Computed values

MgHgCl4 [P-4m2], at 1 GPa | r2SCAN+D4 | calculated band gap 2.58 eV
plumbous chloride, sheet, lattice parameters set to PbBr2 values | optB88-vdW | ionization potential 7.64 eV
ScSb3Se4Te2 [R3m, rhombohedral], biaxial ε∥ = +1%, (0001) plane | DFT-LDA | energy relative to the unstrained cell 1.554 meV/atom | mean in-plane stress, positive in tension 0.923 GPa
1T-vanadium(IV) selenide [P-3m1, trigonal] | hybrid DFT (HSE06) | largest spin moment on one atom 1.526 μB